First-principles data

r2SCAN run on chalcopyrite AgInTe2 finished: total magnetic moment per atom = 0.00 μB per atom
r2SCAN run on O3 Si1 V1 [C2/c] finished: ρ = 4.05 g/cm3, energy above the convex hull of competing phases = 35 meV atom⁻¹, cohesive energy per atom = 6.28 eV/atom
r²SCAN+U run on Co1 Mg1 O12 P3 Ti1 [R3c] (remark: without scattering by spins) finished: a-axis lattice thermal conductivity κ_lat at 300 K (r2SCAN+U, phonon BTE) = 3.17 W/m·K, lattice thermal conductivity along the b axis at 300 K (BTE, r2SCAN+U) = 3.17 W/m·K, c-axis lattice thermal conductivity at 300 K from the Boltzmann transport equation with r2SCAN+U = 2.69 W/m·K, maximum directional κL at 300 K from the r2SCAN+U phonon Boltzmann transport equation = 3.17 W/m·K, r2SCAN+U BTE mean phonon thermal conductivity at 300 K neglecting phonon-isotope scattering = 3.01 W/m·K
r2SCAN run on Li1 O5 Si1 Ta1 [P2_1/c] finished: B0 = 135 GPa
DD-r²SCANH with spin-orbit coupling run on I5 In1 Sn2 [I4/mcm] finished: bandgap difference (lowest direct − fundamental, DD-r2SCANH) = 0.16 eV
r²SCAN+rVV10, from the optical spectrum run on Ge1 S2 Sc4 [Cmcm] finished: conduction-electron plasma energy = 2.43 eV
r2SCAN run on Sr3Pd3Cd [Cmcm] finished: B0 = 50 GPa
r²SCAN+U run on Ge1 Mn1 O4 [I4_1md], (110) surface finished: surface formation energy = 1.34 J/m²
r²SCAN+rVV10 run on Bi1 Hg8 [P-1], (1-11) surface finished: work function = 4.35 eV
Boltzmann equation in the hybrid HSE06+D3 run on Ba1 P2 Sn2 [R-3m], temperature: 300 finished: mode-averaged relative phonon linewidth ⟨Γ/ω⟩ (HSE06 + BTE, 300 K) = 0.59 %, HSE06 BTE fraction of phonon thermal conductivity arising from intermode tunneling at 300 K = 1.18 %
r²SCAN+rVV10 run on La2 Ni1 Si1 [Pmc2_1] finished: calculated VBM–CBM gap = 0.00 eV
r²SCAN+rVV10 run on Al2 Ga1 Te3 [C2/m] finished: E_form = -0.44 eV/atom